Computed values

r²SCAN with half a core hole run on non-crystalline Ga-Zn oxide of metal composition Ga:Zn = 1:2, O atom (neighbours Ga at 1.87 Å (which has 4 O), Zn at 1.95 Å (4 O), Zn at 2.01 Å (4 O), Zn at 2.05 Å (4 O)), sample 1, generated by quenching, no defect introduced, smeared by 1 eV, energy axis anchored to the peak position measured for ZnO (remark: not checked against measurements; a learned potential made the glass) finished: peak cross-section of the O K-edge absorption (1st of 2 peaks) = 1.46 Mb, peak cross-section of the O K-edge absorption (2nd of 2 peaks) = 0.54 Mb
r²SCAN with half a core hole run on non-crystalline In-Zn oxide of metal composition In:Zn = 1:5, O atom (neighbours Zn at 1.96 Å (which has 4 O), Zn at 2.01 Å (4 O), Zn at 2.04 Å (4 O), In at 2.17 Å (3 O); 2.91 Å from the defect) at an O vacancy (charge 0; the missing O was bonded to 2 In and 2 Zn; nearest metals In at 1.7 Å, Zn at 1.9 Å, Zn at 2.1 Å, In at 2.9 Å and Zn at 3.2 Å), convolved with a 1 eV broadening function, energies calibrated on the observed peak of ZnO (remark: not checked against measurements; a learned potential made the glass; it may ionize in a larger cell) finished: peak cross-section of the O K-edge absorption (1st of 2 peaks) = 1.43 Mb, peak cross-section of the O K-edge absorption (2nd of 2 peaks) = 0.50 Mb
LAK with a full core hole on r²SCAN geometries run on underdense amorphous InGaZnO4 of density 5.24 g/cm³, O atom (of a hydroxyl; neighbours Ga at 1.94 Å (which has 4 O), Zn at 2.11 Å (4 O), In at 2.24 Å (6 O); H at 0.974 Å; 0.97 Å from the defect) at interstitial H (charge +1; as a hydroxyl; nearest metals Ga at 2.3 Å, Zn at 2.6 Å, In at 2.6 Å, Zn at 3.1 Å and Zn at 3.4 Å), convolved with a 1 eV broadening function, energies calibrated on the observed peak of ZnO (remark: not checked against measurements; a learned potential made the glass) finished: peak cross-section of the O K-edge absorption (1st of 3 peaks) = 1.95 Mb, peak cross-section of the O K-edge absorption (2nd of 3 peaks) = 0.71 Mb, peak cross-section of the O K-edge absorption (3rd of 3 peaks) = 0.67 Mb
r²SCAN with a full core hole run on non-crystalline Ga-Zn oxide of metal composition Ga:Zn = 2:1, O atom (neighbours Zn at 1.83 Å (which has 3 O), Zn at 1.87 Å (4 O), Zn at 1.89 Å (4 O)), sample 6, generated by quenching, no defect introduced, smeared by 1 eV, energy axis anchored to the peak position measured for ZnO (remark: not checked against measurements; a learned potential made the glass) finished: peak cross-section of the O K-edge absorption (1st of 3 peaks) = 0.98 Mb, peak cross-section of the O K-edge absorption (2nd of 3 peaks) = 0.58 Mb, peak cross-section of the O K-edge absorption (3rd of 3 peaks) = 0.51 Mb